Calculated properties

Q: What does ωB97M-V//ωB97X-D3(BJ) give for the electron-induced cleavage of a free AlCl(OH) molecule into neutral AlCl, the OH⁺ fragment ion and 2 outgoing electrons (remark: not checked against measurements)?
A: The thermochemical onset at 0 K is 16.18 eV.